Simulation summary

Calculations on a surface O atom (bonded to Hf, and to Zr of the adsorbate; level with the adsorbate-free surface's top heavy atom) beside the adsorbed product of the step O-H* + ZrCp(NMe2)3 → O-Zr(C5H5)(NMe2)2* + HNMe2 on HfO2 (amorphous, 6.7 surface OH per nm²) (surface coverage 0.84 nm⁻²) with HSE06 ΔSCF on r²SCAN+rVV10 geometries (remark: its lab check passed, but had no case like this; one small patch, and a learned potential made the glass; the product may have lower forms) yield an O 1s BE (vs. E_vac of the adsorbate-free surface, one-point calibration to experiment) of 534.28 eV and an O 1s binding energy shift relative to the substrate peak of -0.07 eV.